At the r2SCAN level, Zn4ZrLa [P6/mmm] shows an electrons per atom (filled shells, La 5d) of 2.5, a band centre from the Fermi level (filled shells, La 5d) of -1.51 eV, an electrons per atom (filled shells, La 4f) of 0.1, a band centre from the Fermi level (filled shells, La 4f) of -1.17 eV, an electrons per atom (filled shells, Zr 4d) of 3.7 and a band centre from the Fermi level (filled shells, Zr 4d) of -1.78 eV.

According to r²SCAN+rVV10, Sn3Ba14As12 [R3] has a gap slope with pressure of 20.4 meV/GPa, a theoretical gap slope with log volume of -0.73 eV, a theoretical least direct gap slope with log volume of -0.48 eV and a hydrostatic bulk modulus of 35.9 GPa.